Simulation summary

Compound  System  Theory  Remark  Result
Si diffusion along the Mo(110)/β-Si$_{3}$N$_{4}$(0001) coincidence interface  15:2 heterointerface supercell, azimuthal angle 19.5°, misfit strain of 3.6% and 1.5% accommodated in Si$_{3}$N$_{4}$  RPBE  the same calculation in r2SCAN missed its lab check; an idealized interface  energy of substitutional Si relative to the lowest-energy Si configuration there 0.00 eV; energy of the Si–vacancy complex on Mo sites above the most stable Si configuration there 0.64 eV; energy of the Si interstitial/interstitialcy relative to the lowest-energy Si configuration there 0.82 eV
Si diffusion along the coherent interface of Rh(111) with Ru(0001)  heterointerface cell of 1:1 surface cells at 0°, Ru lattice strained to fit by -0.6% and -0.6%  r2SCAN meta-GGA  this method missed its lab check; an idealized interface  energy of substitutional Si relative to the lowest-energy Si configuration there 0.00 eV; energy of the Si–vacancy complex on Rh sites above the most stable Si configuration there 1.63 eV
Si diffusion along the coincidence interface of Rh(111) with N-terminated TiN(111)  matched at 16:13 surface cells, rotated by 13.9°, TiN strained by -0.4% and -0.4%  r2SCAN meta-GGA  this method missed its lab check; an idealized interface  energy of substitutional Si relative to the lowest-energy Si configuration there 0.00 eV; energy of the Si–vacancy complex on Rh sites above the most stable Si configuration there 0.36 eV
silicon diffusion along the coincidence-site-lattice interface between copper (111) and nitrogen-terminated TiN(111)  4:3 heterointerface supercell, azimuthal angle 30°, misfit strain of -2.4% and -2.4% accommodated in TiN  RPBE  the same calculation in r2SCAN missed its lab check; an idealized interface  energy of substitutional Si relative to the lowest-energy Si configuration there 0.00 eV; energy of the Si–vacancy complex on Cu sites above the most stable Si configuration there 0.14 eV
Si diffusion along the Σ5 (210)[001] symmetric tilt grain boundary in bcc W  -  DFT (PBEsol)  the same calculation in r2SCAN missed its lab check  energy of substitutional Si relative to the lowest-energy Si configuration there 0.00 eV; energy of the Si interstitial/interstitialcy relative to the lowest-energy Si configuration there 2.13 eV